Simulation summary

the reaction SiHI2* → SiI2* + H* on Si-terminated Mo3Si(110)
functional: r2SCAN+rVV10//rev-vdW-DF2
remark: the same calculation in rev-vdW-DF2 missed its lab check
energy barrier for the surface reaction from the adsorbed initial state: 0.54 eV

the reaction NH2* → NH* + H* on Co(0001)
functional: rev-vdW-DF2
remark: this method missed its lab check
energy barrier for the surface reaction from the adsorbed initial state: 0.68 eV